At the rev-vdW-DF2 level, a 6-atom Au cluster on bare rutile TiO2(110) (unreacted with the surface) (remark: the same calculation in r2SCAN+rVV10 missed its lab check; depends on the slab's thickness) shows a total energy difference, heaped or upright configuration minus flat-lying configuration of -0.26 eV.
According to HSE06+D3(BJ)//r²SCAN+rVV10, the clean InP(110) surface with an adsorbed Sb_2 cluster (unreacted with the surface) (remark: the same calculation in r2SCAN+rVV10 missed its lab check) has a total energy difference, heaped or upright configuration minus flat-lying configuration of 1.01 eV.
According to r²SCAN+rVV10, a 3-atom Au cluster on α-cristobalite SiO2(101) with 2.4 OSiMe3 and 2.4 OH per nm² (unreacted with the surface) (remark: this method missed its lab check; may include a change of the surface itself; an atom lies within the surface; the two forms lie at unlike depths, so it's no preference of shape; the flat form isn't level) has a total energy difference, heaped or upright configuration minus flat-lying configuration of -0.18 eV.
At the rev-vdW-DF2 level, Sn ad-cluster of 6 atoms on a freestanding MoS₂ sheet one layer thick, lacking one in 16 of its top S atoms (unreacted with the surface) (remark: the same calculation in r2SCAN+rVV10 missed its lab check; the flat form isn't level) shows a total energy difference, heaped or upright configuration minus flat-lying configuration of -0.80 eV.
According to r²SCAN+rVV10, monolayer MoSe₂ with an adsorbed Pt_5 cluster (unreacted with the surface) (remark: this method missed its lab check; the flat form may be barely stable, or a saddle) has a total energy difference, heaped or upright configuration minus flat-lying configuration of -1.28 eV.